Task: estimate the r²SCAN result for Ca4AgIn [P2_1/m, no. 11].
Answer: atomic volume 31.5 Å3/atom

Q: What does r²SCAN give for MnPdPt4As [P4/mmm, no. 123]?
A: The shortest Pt–As bond length is 2.52 angstrom, the shortest Mn–Pt bond length is 2.78 angstrom and the shortest Pd–Pt bond length is 2.78 angstrom.

Q: What does r²SCAN give for Ba2YCu3O7 [Pmmm, no. 47]?
A: The avg. Im ε_inter for λ from 800 to 2500 nm is 6.7.

Task: estimate the r²SCAN result for SrLaAuIn [F-43m, no. 216].
Answer: ΔEf -0.65 eV/atom